Compound; Space group; System; Method; Remark; Result
Be12W; I4/mmm; -; MS1; -; N(E) within ~0.4 eV of EF 0.145 states/eV per atom
In₂CoZr₃Hf₃; P6̄2m; -; WC; doubtful: it includes the strain energy of another functional's geometry; E_f -0.2 eV atom⁻¹
TiZr₃Hf₃N₈; R3̄m; neutral vacant nitrogen site (Va_N) (6-fold site), periodic cell with 60 atoms; PBEsol; doubtful; N(E) within ~0.4 eV of EF 0.229 states/eV per atom
Pb₂Rh₂TiHfLi₂; P4̄m2; -; r2SCAN; -; "absorption edge at α = 10 μm⁻¹ 1.594 eV; 589 nm reflectivity 55.16 %; index of refraction at 589 nm 5.321; extinction coefficient k at 589 nm 2.742; index of refraction at 193 nm 1.170; extinction coefficient k at 193 nm 2.431"
AlLa₆Sb₂; -; thin film exposing the (101̄0) face, thickness: approx. 7 Å, indexing: ordered cell; BLYP; -; E_vac − EF 1.8 eV
GaIr₂TiLa(100) surface; I4̄m2; 4.1 Å thin film; r2SCAN; -; calculated E_gap 0.0 eV
Al₅NiPtBa(100) surface; Imm2; 10.3 Å thin film; HSE06; doubtful: it includes the strain energy of another functional's geometry; γ_surf 1.3 J/m²
NbRuRhAl; -; (110) film, about 8 Å thick, with Ga for the outermost Al; r2SCAN; -; E_vac − EF 4.4 eV
Pd₂LaSb₂; P4/nmm; -; PBEsol; -; volume 22 Å³ per atom
WCl₃Br; C2/m; chlorine-site iodine (I_Cl) (2-fold site), x_I = 2.78%; TASK; -; calculated E_gap (HOMO-LUMO) 0.561 eV
Zn₂SeTe; R3m; neutral vacant zinc site (Va_Zn) (site 2 of 8), 48-site supercell, all Δμ = 0 relative to the elemental phases; r2SCAN; -; E_f 3.1 eV
Co3NiSe4S4; C2/m; -; TM; doubtful: it includes the strain energy of another functional's geometry; E_f -0.4 eV atom⁻¹
CaMg4Sn3; P4/mmm; Cd substituting for Mg, 12.5% Cd; MS-PBEl; -; N(E) within ~0.4 eV of EF 0.253 states/eV per atom
kesterite ZnCu₂GeS₄; I4̄; zinc-site silver (Ag_Zn), site fraction 1/4; rev-vdW-DF2; doubtful: it includes the strain energy of another functional's geometry; ΔE_sub 1.6 eV
VMoTa₂S₈; Pmm2; neutral sulfur-on-tantalum antisite (S_Ta) (site 1 of 2), 24-site supercell, all Δμ = 0 relative to the elemental phases; r2SCAN+D3(BJ); -; E_f 6.1 eV
AgAu₄La₂Ge₃; P4̄m2; neutral silver-on-gold antisite (Ag_Au) (site 3 of 3), 30-site supercell, all Δμ = 0 relative to the elemental phases; r2SCAN+rVV10+SOC; doubtful: it includes the strain energy of another functional's geometry; E_f 0.7 eV